Calculations on a single Cu adatom at an In-substituted A-type step of Cu(111), with every second edge atom replaced by In with GGA-PBEsol (remark: the same calculation in r2SCAN+rVV10 missed its lab check on metal adatoms; the adatom is metastable, as it's lower once it enters or rearranges the surface; the added element's arrangement is assumed) yield an adsorption energy at the step's foot, from the free atom (negative if bound) of -3.762 eV.